[r2SCAN] P impurity at the Σ5 (210)[001] symmetric tilt grain boundary in face-centered cubic Ir, most favorable segregation site, 1 solute per 0.83 nm²: shortest P-Ir distance from the solute = 2.29 Å, Bader charge of the P solute = 0.22 e, Voronoi volume of the P solute = 14.0 Å³
[r2SCAN] P at the coincidence-lattice interface between Ir(111) and Si-terminated 3C-SiC(111), most favorable segregation site, 1 solute per 0.77 nm², supercell with 4:3 surface cells, rotation angle 30°, in-plane strains in SiC of 1.9% and 1.9% (remark: an idealized interface, with no sites tried inside the SiC): shortest P-Ir distance from the solute = 2.43 Å, shortest P-C distance from the solute = 3.23 Å, shortest P-Si distance from the solute = 3.26 Å, Bader charge of the P solute = 0.18 e, Hirshfeld magnetic moment of the P solute = 0.00 μB, Voronoi volume of the P solute = 14.1 Å³